Relaxed structures from a DFT study of the reaction AlH3(N(CH3)3)* → AlH3* + N(CH3)3* on Al/Ni-terminated NiAl(110) precovered with 3.2 PF3 per nm²

They can include metastable forms and reference structures, such as a clean host or a free molecule. Learned potentials proposed many of the starting structures, and made any amorphous part.

A slab (Al32F9Ni32P3), relaxed in rev-vdW-DF2 with the first 32 atoms held:
76
Lattice="9.9787 0 0 -3.3262 9.408 0 0 0 25" pbc="T T F"
Ni 0 0 6
Al 2.495 0 6
Ni 4.989 0 6
Al 7.484 0 6
Al -0.832 2.352 6
Ni 1.663 2.352 6
Al 4.158 2.352 6
Ni 6.652 2.352 6
Ni -1.663 4.704 6
Al 0.832 4.704 6
Ni 3.326 4.704 6
Al 5.821 4.704 6
Al -2.495 7.056 6
Ni 0 7.056 6
Al 2.495 7.056 6
Ni 4.989 7.056 6
Al 0.832 1.176 8.037
Ni 3.326 1.176 8.037
Al 5.821 1.176 8.037
Ni 8.316 1.176 8.037
Ni 0 3.528 8.037
Al 2.495 3.528 8.037
Ni 4.989 3.528 8.037
Al 7.484 3.528 8.037
Al -0.832 5.88 8.037
Ni 1.663 5.88 8.037
Al 4.158 5.88 8.037
Ni 6.653 5.88 8.037
Ni -1.663 8.232 8.037
Al 0.832 8.232 8.037
Ni 3.326 8.232 8.037
Al 5.821 8.232 8.037
Ni 1.658 2.357 10.017
Ni -1.659 4.698 10.007
Al -2.49 7.064 10.032
Ni 4.981 7.058 10.007
Al -0.836 9.403 10.035
Ni 1.668 9.405 10.016
Al 7.498 0.024 10.077
Ni 9.961 0.013 10.072
Al 9.134 2.329 10.081
Al 4.171 2.372 10.078
Ni 6.652 2.352 10.11
Al 0.848 4.726 10.077
Ni 3.326 4.705 10.109
Al 5.805 4.683 10.071
Ni 0.017 7.045 10.073
Al 2.476 7.037 10.081
Ni 0.008 3.533 11.945
Ni 6.662 5.895 11.943
Ni 3.327 8.243 11.945
Ni 3.307 1.152 11.957
Ni -1.662 8.237 11.961
Al 5.778 1.143 12.106
Al 0.865 1.177 12.137
Al 2.476 3.478 12.105
Al 7.531 3.565 12.094
Al -0.882 5.883 12.115
Al 4.175 5.938 12.094
Al 5.838 8.187 12.115
Al 0.819 8.266 12.137
Ni 8.316 1.164 12.244
Ni 4.999 3.544 12.233
Ni 1.648 5.878 12.244
P 8.339 0.992 14.322
P 5.125 3.723 14.304
P 1.48 5.843 14.322
F 6.545 3.688 15.019
F 4.622 5.052 15.018
F 0.071 6.109 15.008
F 5.737 9.161 15.006
F 6.975 0.864 15.121
F 1.818 4.515 15.121
F 9.002 2.113 15.216
F 2.315 6.843 15.216
F 4.397 2.696 15.256
